## Fe2Co [No. 65]
r2SCAN results
net magnetic moment: 2.41 μB/atom

## C12H18Mn3N4O18 [No. 2]
r2SCAN+U+rVV10 results
net magnetic moment: 0.09 μB/atom

## Rb2CuF5 [No. 123]
r2SCAN results
net magnetic moment: 0.00 μB/atom

## ScZr2TiO [No. 123]
r2SCAN results
net magnetic moment: 0.00 μB/atom

## CePd2Al2 [No. 129]
r2SCAN results
net magnetic moment: 0.25 μB/atom

## FeZn8 [No. 139]
r2SCAN results
net magnetic moment: 0.00 μB/atom

## KMnPuCl6 [No. 163]
r2SCAN+U+rVV10 results
net magnetic moment: 0.00 μB/atom

## VPt6Al [P4/mmm]
r2SCAN results
net magnetic moment: 0.00 μB/atom

## C16H22Fe3N2O20P4 [No. 2]
r2SCAN+rVV10 results
net magnetic moment: 0.06 μB/atom

## KPuS2 [No. 166]
r2SCAN+rVV10 results
net magnetic moment: 1.25 μB/atom

## YMo2Fe2 [No. 139]
r2SCAN results
net magnetic moment: 0.00 μB/atom

## Co(C2H8N2)(C2O4) [P-1]
r2SCAN+rVV10 results
net magnetic moment: 0.00 μB/atom

## Ca2NiRh4As3 [P-4m2]
r2SCAN results
net magnetic moment: 0.10 μB/atom

## K2Np3O8(SeO3)2 [No. 2]
r2SCAN results
net magnetic moment: 0.00 μB/atom

## KScPuBr6 [No. 163]
r2SCAN+rVV10 results
net magnetic moment: 0.67 μB/atom

## NiAuGa2Te4 [No. 82]
r2SCAN+rVV10 results
net magnetic moment: 0.00 μB/atom